Crystal & Case & Theory & Remark & B_H [GPa] & Modulus of rigidity (Hill average) [GPa] \\
\hline
ZrO2:(Zn,W) in the polar Pca2₁ phase, on 6.25% and 6.25% of cation sites respectively & zero external stress, random alloy modelled by one Zr28Zn2W2O64 SQS & LDA & not checked against measurements & 209 & 98 \\